Calculated properties

At the PBE0-D3(BJ) level, the gas-phase reaction LaCp2(SiMe3) → LaCp2 + SiMe3 (remark: not checked against measurements) shows a reaction entropy at 298 K and 1 bar of 191 J/(mol K).
At the DFT (r2SCAN) level, an O atom (bonded to 2 Ga and 1 Zn; 3.80 Å from the defect) at an O vacancy (charge +2; the missing O was bonded to 2 In, 1 Ga and 1 Zn; nearest metals Ga at 2.0 Å, In at 2.1 Å, Zn at 2.2 Å, In at 2.2 Å and In at 3.4 Å) in a-In–Ga–Zn–O with cation ratio In:Ga:Zn = 3:2:1 (remark: not checked against measurements; a learned potential made the glass; without the cell's charged background, about 0.2 eV higher per unit of positive charge; with the core hole its sign may differ) shows an initial-state O 1s binding-energy shift (relative to its element's mean in the defect-free film) of 0.00 eV and an initial-state O 1s binding-energy shift (relative to the same atom without the defect) of 0.03 eV.
According to r2SCAN ΔSCF on r2SCAN+rVV10 geometries, a C atom (bonded to H, O and 2 C) of intact adsorbed AlMe2(OiPr) on bare anatase TiO2(101) (coverage 0.86 per nm²) (remark: not checked against measurements) has a core-level C 1s binding-energy shift (relative to C bonded to H, O and 2 C in gaseous AlMe2(OiPr)) of -0.35 eV, an initial-state part of the C 1s shift (relative to C bonded to H, O and 2 C in gaseous AlMe2(OiPr)) of 0.93 eV and a final-state (screening) part of the C 1s shift (relative to C bonded to H, O and 2 C in gaseous AlMe2(OiPr)) of -1.28 eV.
At the level of a collision-limit estimate on ωB97M-V//PBE0-D3(BJ), the gas-phase reaction VMe4 → VMe3 + Me (remark: not checked against measurements) shows a log10 of an upper bound on the high-pressure rate constant in s⁻¹ (300 °C) of -1.2 and a log10 of an upper bound on the high-pressure rate constant in s⁻¹ (400 °C) of 1.6.
According to DFT (r2SCAN), an In atom (neighbours O at 2.19, 2.21, 2.22, 2.24, 2.26 and 2.45 Å; nearest metal Ga at 3.10 Å; 7.64 Å from the defect) at an O vacancy holding one H (charge 0; as H on metal; the missing O was bonded to 4 In; nearest metals In at 2.0 Å, In at 2.3 Å, In at 2.4 Å, Ga at 3.4 Å and Ga at 3.6 Å) in amorphous In-Ga oxide (In:Ga = 1:2) (remark: a learned potential made the glass; it may ionize in a larger cell; this form is never the stable one in HSE06) has a net s spin on the atom (in its PAW sphere) of 0.009 electrons, a net p spin on the atom (in its PAW sphere) of 0.001 electrons and a net d spin on the atom (in its PAW sphere) of 0.000 electrons.
According to r2SCAN+rVV10, a surface Rh atom (bonded to 9 Rh, and to Zn of the adsorbate; level with the adsorbate-free surface's top heavy atom; one of 3 alike) beside the adsorbed product of the step ZnEt* → Zn* + Et* (earlier: ZnEt2 dissociates at its bond to Et) on clean (111) surface of rhodium (areal coverage of 1.01 per square nanometer) (remark: the product may have lower forms) has a shortest bond length Rh-Rh of 2.64 Å, a longest bond length Rh-Rh of 2.75 Å and a bond length Rh-Zn (to the adsorbate) of 2.50 Å.
At the DFT (LDA) level, B1 MgO in which 2 Mg atoms are replaced by B and 2 O atoms by N, in 16 formula units (lowest arrangement found, stress-free, space group Cc, pseudocubic axes a ≤ b ≤ c) (remark: not checked against measurements; the rock-salt cell is probably only metastable; includes local shifts around the defects) shows a mean polar displacement of Mg along a of 0.060 Å, a mean polar displacement of Mg along b of 0.000 Å, a mean polar displacement of Mg along c of 0.066 Å and an ionic polarization from formal charges of 37.2 μC/cm².
According to PBEsol on rescaled r2SCAN geometries, the In-Mn pair (In on Ag's site and Mn on Ag's site) in Ag (space group Fm-3m) (108-site supercell, 2.97 Å apart, on lattice sites 2.90 Å apart, sharing 4 host neighbours) (remark: the same calculation in r2SCAN missed its lab check on indium's pairs in Cu and Ag) has a binding energy (positive if they attract) of -0.017 eV.